{"compound": "trigonal Sr₂(HF₂)F₅", "space_group": "P-3m1, no. 164", "system": "start: HSE06", "method": "derived from G₀W₀@HSE06", "E_g(G0W0) − E_g(HSE06) [eV]": 3.52}
{"compound": "tetragonal NH₄SnI₅", "space_group": "P-42m, no. 111", "system": "start: HSE06", "method": "derived from G₀W₀@HSE06", "E_g(G0W0) − E_g(HSE06) [eV]": 0.81}
{"compound": "tetragonal RbHSe (rubidium hydrogen selenide)", "space_group": "P4/nmm, no. 129", "system": "start: HSE06", "method": "derived from G₀W₀@HSE06", "E_g(G0W0) − E_g(HSE06) [eV]": 1.70}
{"compound": "trigonal Cs₂H₁₇", "space_group": "P3, no. 143", "system": "start: HSE06", "method": "derived from G₀W₀@HSE06", "E_g(G0W0) − E_g(HSE06) [eV]": 2.07}
{"compound": "InCl", "space_group": "Fm-3m", "system": "start: HSE06", "method": "derived from G₀W₀@HSE06", "E_g(G0W0) − E_g(HSE06) [eV]": 0.99}
{"compound": "rhombohedral NH₄SnN₂I₃", "space_group": "R3m, no. 160", "system": "start: HSE06", "method": "derived from G₀W₀@HSE06", "E_g(G0W0) − E_g(HSE06) [eV]": 1.09}
{"compound": "tetragonal Cr(OH)₂", "space_group": "I4₁22, no. 98", "system": "start: HSE06", "method": "derived from spin-polarised G₀W₀@HSE06", "E_g(G0W0) − E_g(HSE06) [eV]": 1.22}